1. Al2 Ga1 In1 P4 (space group I-4): r2SCAN direction-averaged optical dielectric constant 8.355, directionally averaged long-wavelength refractive index 2.891